SnGe$_2$SiC$_2$ (P1) by DFT-PBEsol => density of states within about 0.4 eV of the Fermi level 0.188 states/eV per atom, energy of mixing from Ge3SiC2 and Sn3SiC2 in the Cm structure 31.68 meV/atom
Cu$_4$In$_3$Sn (Pmm2), Va$_{Cu}^{0}$ center (next to 2 Cu, 3 In and 4 Sn), 32 atoms per supercell by DFT (r2SCAN) => mean outward shift of the defect site's first shell of neighbours -0.027 Å, largest shift of a host atom 0.078 Å
Ti$_4$C$_3$O (Cmmm), Va$_{O}^{0}$ center, 32-atom cell, chemical potentials of the pure elements by AM05 (remark: doubtful: it includes the strain energy of another functional's geometry) => formation energy 4.70 eV
Mg$_4$Zn$_3$(0001) slab (P6$_3$/m), slab thickness = 11.5 Å by vdW-DF-cx => work function 3.94 eV
BaAu$_2$GeTe$_4$(0 1 0) slab (I222), slab thickness = 11.9 Å by DFT (r2SCAN) => electron affinity 4.56 eV
NbW2Pt2Si6 (Cm) by HSE12s => calculated band gap 0.00 eV
GaAl$_3$B$_2$P$_6$ (C2), Te$_{P}$ center (next to 2 Al and 2 B), 1 in every 18 substituted by DFT (r2SCAN) => calculated widest gap near the Fermi level 0.922 eV, calculated gap between filled and empty levels 0.000 eV
Ca$_8$Mg$_2$Rh, (001)-cut slab, thickness ≈ 13 Å, indices referred to the ordered cell, Ba substituted for the outermost Ca by hybrid DFT (HSE06) => calculated band gap 0.00 eV
MgTiN$_2$(11-20) slab (R-3m), slab thickness = 4.5 Å by HISS => electron affinity 3.09 eV
Ru$_2$B$_3$ (P6$_3$/mmc) by DFT (LDA) => density of states within about 0.4 eV of the Fermi level 0.225 states/eV per atom
RuCuAl$_3$(1 1 0) slab (I4mm), slab thickness = 6.6 Å by DFT (r2SCAN) => work function 4.60 eV
VCo$_3$Ga$_2$(1 0 1) slab (P4/mmm), slab thickness = 10.4 Å by DFT-PBEsol => work function 4.32 eV